At the PBEsol ΔSCF on HSE06 geometries level, an N atom (bonded to 2 Si at 1.67 to 1.74 Å and 1 Hf at 2.22 Å; 0.1 Å into the amorphous HfO2 from the SiO2/HfO2 interface nearest the channel's lower face) in a stack of (001) silicon with HfO₂ over a nitrogen-containing SiO₂ interlayer (remark: atoms' shifts narrowly missed their lab check; one small model of the interface; a final state kept from drawing electrons into an empty level) shows a N 1s peak position in binding energy (zero at the Si VBM, one-point experimental calibration) of 397.13 eV.
According to ωB97M-V//ωB97X-D3(BJ), the reaction GeHBr₃⁺(g) → GeHBr₂⁺(g) + Br(g) (remark: not checked against measurements) has a dissociation energy D_0 of 0.93 eV.
At the r2SCAN+rVV10 level, the reaction Si* + F* + HCOOH(g) → Si(HCOO)* + HF(g) at a top Si atom (originally bonded to 3 N and 1 F) on β-Si3N4(0001) with 6.0 F and 6.0 NH per nm² (1.50 nm² cell) (remark: not checked against measurements) shows a ΔE_rxn for the ligand-uptake step of 0.65 eV.
According to r2SCAN, an O atom (bonded to 2 In and 2 Zn; 3.08 Å from the defect) at interstitial H (charge -1; as H on metal; nearest metals Zn at 1.7 Å, Zn at 1.7 Å, In at 2.7 Å, In at 3.0 Å and Zn at 3.0 Å) in amorphous oxide of In and Zn in the atomic ratio 1:5 (remark: not checked against measurements; a learned potential made the glass; usually not the lowest form at this charge; without the cell's charged background, about 0.2 eV higher per unit of positive charge; with the core hole its sign may differ) has an initial-state O 1s binding energy relative to the average for oxygen in the defect-free film of -0.09 eV and an initial-state chemical shift of the O 1s XPS binding energy from the same atom's defect-free value of 0.01 eV.
At the r2SCAN-D4//ωB97X-D3(BJ) level, the gas-phase dissociation VCl3I → VCl3 + I (remark: not checked against measurements) shows a bond strength (BDE, 0 K) of 2.12 eV.
At the HSE06 level, interstitial N in wurtzite AlN (P6₃mc, hexagonal) (in its lowest form at each charge) (remark: not checked against measurements) shows a relaxation volume of the defect with charge +1, electron chemical potential at the VBM of 11.6 Å^3, a charge-state +1 relaxation volume, Fermi level pinned to the conduction band edge of 18.6 Å^3, a dΔE_f/dε for (001) in-plane biaxial strain (positive in tension), q = +1, εF = 0 at the VBM of -138 meV/%, a rate of change of the formation energy with uniaxial-stress tensile strain along [100], q = +1, Fermi energy at the valence band edge, lowest value over orientations of -71 meV/% and a maximum strain derivative of the defect formation energy over orientations, uniaxial tension along [100], charge state +1, Fermi level at the VBM of -4 meV/%.
According to LAK on r2SCAN geometries, an O atom (bonded to 1 In and 2 Ga at 1.88 to 2.06 Å) in amorphous oxide of In and Ga in the atomic ratio 1:2 (defect-free, quenched sample 1) (remark: such values missed their lab check; a learned potential made the glass) has an oxygen-17 quadrupolar coupling C_Q of 3.94 MHz.
According to r2SCAN+rVV10, the etch step (*Ge)2(*SiH)GeH + HF(g) → (*Ge)(*SiH)GeHF + *GeH (HF breaking the Ge-Ge back bond) on Si₀.₅Ge₀.₅(100) 2×1 with a single H bonded to each dimer atom (1.22 nm² cell) (remark: one random arrangement of the alloy) has a ΔZPE of activation from the adsorbed state of -0.09 eV, a ZPE(TS) − ZPE(separated reactants) of -0.05 eV, a zero-point energy correction to the pre-reaction adsorption energy of 0.04 eV and a zero-point contribution to the reaction energy, referenced to the separated reactants and taken to the product of 0.01 eV.